Computed values

Task: estimate the r2SCAN result for Pd4SiGe3 in R3 (remark: doubtful: the average over energy may be far from the value at the Fermi level itself, and can even change the other way).
Answer: density of states within about 0.4 eV of the Fermi level 0.360 states/eV per atom

Task: estimate the PBEsol result for Mg4AsBr5 in P-62m, No. 189.
Answer: static dielectric constant 11

Q: What does PBE give for the (11-20) surface of InGaPAs in P3m1 (4.1 Å film)?
A: The electron affinity is 3.8 eV.

Task: estimate the PBE result for the (100) surface of ZnO in P42/mnm (8.3 Å film).
Answer: electron affinity 4.4 eV
As measured, ZnO (wurtzite, P63mc) has an electron affinity of 4.57 eV (298 K).

Task: estimate the PBE result for a (110)-cut slab of AlP (t ≈ 10 Å, outermost P atoms replaced with N).
Answer: electron affinity 4.4 eV

Task: estimate the PBE result for a V<sub>Ga</sub>[0] center in ordered In<sub>0.5</sub>Ga<sub>0.5</sub>N in P3m1 (-1% biaxial strain in the (0001) plane of the ordered structure, 36-atom supercell) (remark: doubtful: the moment doesn't fit the electron count, so bands are partly filled on this k-mesh).
Answer: computed gap between filled and empty levels 0.000 eV

Task: estimate the PBE result for a (101) slab of Ba-122 (BaFe<sub>2</sub>As<sub>2</sub>) (3.8 Å slab) (remark: doubtful).
Answer: density of states within about 0.2 eV of the Fermi level 0.978 states/eV per atom

Q: What does LDA give for the (110) surface of Li2AuGa in F-43m (4.4 Å film)?
A: The work function is 3.1 eV.

Task: estimate the PW91 result for a V<sub>Ag</sub>[0] center in CoAgAl<sub>2</sub> in P4/mmm (relative to the pure elements, supercell of 32 atoms) (remark: doubtful: it includes the strain energy of another functional's geometry).
Answer: formation energy 0.3 eV

Task: estimate the MACE-MPA-0 (machine-learned potential) result for HfZrSiN<sub>4</sub> in I2<sub>1</sub>2<sub>1</sub>2<sub>1</sub>.
Answer: shear modulus (Hill average) 71.83 GPa, Young's modulus (Hill average) 186.5 GPa, highest zone-centre vibration of the computed cell 722.5 cm⁻¹, Poisson's ratio (Hill average) 0.298, longitudinal speed of sound in a polycrystal 6.135 km/s and transverse speed of sound in a polycrystal 3.290 km/s

Q: What does RPBE give for a V<sub>Si</sub>[0] center in HfSiO<sub>4</sub> in Cmmm (supercell of 24 atoms)?
A: The net spin moment of the cell is 3.997 μB and the largest spin moment on one atom is 0.555 μB.

Task: estimate the PBEsol result for the ScBN<sub>2</sub>(001) surface in C2/m (14.6 Å slab).
Answer: density of states within about 0.2 eV of the Fermi level 0.138 states/eV per atom